r2SCAN molecular dynamics predicts that the recoil ejection of H from the surface of initially bare Ge(100), with buckled dimers (p(2×2)), then modified (added HCl: 4.7 per nm²) (kick along the outward normal to the H atom, which has 1 H-Ge bond to the surface and lies 0.50 Å below the highest atom, 1.28 nm² cell at 0 K, one trajectory after a recoil of 3.377 eV) has a force on H at 2.26 fs (positive back toward the surface) of 2.99 eV/Å, a force on H at 5.41 fs (positive back toward the surface) of 1.62 eV/Å, a force on H at 10.36 fs (positive back toward the surface) of 0.61 eV/Å and a force on H at 17.68 fs (positive back toward the surface) of 0.21 eV/Å.
PBEsol ΔSCF on r2SCAN+rVV10 geometries gives an F atom (bonded to Ta of the surface) of adsorbed atomic F on structurally distorted (100)-oriented cubic TaN with a bare surface (surface coverage 0.65 nm⁻²) (remark: not checked against measurements; the thin slab distorts; the surface is metastable, as it has a lower form; the slab is probably too thin, so it may be 0.4 eV off) a ΔBE(F 1s) vs. F bonded to H in HF(g) (adsorbate-free surface work function Φ added) of -6.52 eV.